Calculated properties

Q: What does r2SCAN+rVV10 give for the etch step H(g) → H (on the site's neighbour Si), with none of the surface's bonds parted (the first reaction of H• near the Si-Si back bond of (*O)(*Si)(*SiH)SiH; O inserted in one of its back bonds) on hydrogen-passivated Si(100)-2×1 surface with one hydrogen atom on each dimer atom (1.18 nm² slab model) (remark: its k-points omit Γ, so the gap may be too wide)?
A: The highest occupied level of the slab relative to the vacuum level before reaction is -5.34 eV and the vacuum-referenced lowest unoccupied eigenvalue of the slab prior to the step is -3.49 eV.

Q: What does r2SCAN+rVV10 give for the etch step (*O)SiF3 + HF(g) → *OH + SiF4(g) (HF breaking the last Si-O back bond; once the site has reacted with 2 HF) on a-SiO2 with a free-OH surface coverage of 1.4 groups/nm² (Si site with initial Si-F bond lengths of 1.56, 1.57 and 1.58 Å and Si-O of 1.59 Å, cleavage of the 1.59 Å bond, 1.45 nm² surface cell) (remark: one patch of a glass that a learned potential made; one site of one small amorphous model; the surface is metastable, as it has a lower form)?
A: The highest occupied level of the slab relative to the vacuum level before reaction is -8.30 eV, the vacuum-referenced lowest unoccupied eigenvalue of the slab prior to the step is -2.38 eV, the highest occupied eigenvalue of the reacted slab, referenced to the vacuum level, with no gas-phase products present is -8.01 eV and the slab LUMO energy vs. vacuum after reaction, with any gas-phase product removed is -2.01 eV.

Q: What does r2SCAN+rVV10 give for β-Si3N4(0001) with surface densities of 6.0 nm⁻² NH2 and 6.0 nm⁻² NH, following replacement of 6.0 nm⁻² NH2 with F (A = 1.50 nm² per surface cell)?
A: The highest occupied energy level of the slab with respect to vacuum is -6.25 eV and the absolute conduction band edge energy of the slab (vacuum scale) is -1.59 eV.